r2SCAN predicts that Ru-99 Moessbauer spectrometry of Y₄RuIr (space group C2/c, No. 15) has a Ru isomer shift relative to Ru metal of 0.15 mm/s, a Ru quadrupole coupling constant of -1.05 mm/s, a Vzz(Ru) of -13.6 ×10²¹ V/m² and a η of the EFG at Ru of 0.15.

r²SCAN+rVV10 shifted to the HSE06 gap predicts that RbYCl₄ (space group C2/c, No. 15) has a static index of refraction (electronic only) of 1.66, an ion-clamped dielectric constant of 2.76, a n at 589 nm of 1.69, an optical birefringence (λ → ∞) of 0.038, a birefringence Δn at 589 nm of 0.042 and an Abbe no. of 42.

r2SCAN gives Pa2AmO7 (space group R-3m) a CBM effective mass of 11.00 m_0.

r²SCAN+rVV10 predicts that C12H8Ag3N3O7 (space group P-1) has a hull distance of 361 meV atom⁻¹, a cohesive energy per atom of 4.95 eV per atom and a density of 2.92 g cm⁻³.

r2SCAN predicts that SrCrMnP₂ (space group I4̄m2, No. 119) has a magnetic moment of 0.00 μ_B/atom.

r2SCAN predicts that LiEu₂(CN₂)I₃ (space group Fd3̄m, No. 227) has a magnitude of CQ(Eu) of 139 MHz, a position of the highest-frequency peak in the europium NQR spectrum of 41.8 MHz, a Vzz(C) of -4.07 ×10²¹ V/m², a η of the EFG at C of 0.00, a Vzz(N) of 1.50 ×10²¹ V/m² and a η of the EFG at N of 0.00.

r2SCAN predicts that La7Sn (space group Fm-3m) has a density of states at the Fermi level of 1.22 per eV per atom.

r2SCAN predicts that SrPdZnSb₂ (space group P4/nmm, No. 129) has a Sr-4d N(EF) per eV per Sr atom of 0.15, a Pd-4d N(EF) per eV per Pd atom of 0.14, a Zn-3d N(EF) per eV per Zn atom of 0.002, a Sb-5s N(EF) per eV per Sb atom of 0.028 and a Sb-5p N(EF) per eV per Sb atom of 0.18.

r2SCAN predicts that Sr₂ZrOsO₆ (space group C2/m, No. 12) has an absolute local spin moment on Os including SOC of 0.92 Bohr magnetons and a total spin magnetic moment with spin-orbit coupling of 1.88 μB per formula unit.

r2SCAN gives Mg2RuSi2 (space group C2/m) a stiffness matrix element C46 of -0.1 GPa.

r2SCAN gives LaCuAu₂ (space group C2/c, No. 15) a 450 nm reflectance of 43 %, a 550 nm reflectance of 48 %, a 633 nm reflectance of 51 % and a 650 nm reflectance of 51 %.

r²SCAN+rVV10 gives Rb₃Cu₂CdCl₉ (space group P3̄m1, No. 164) a ΔEf of -1.54 eV per atom.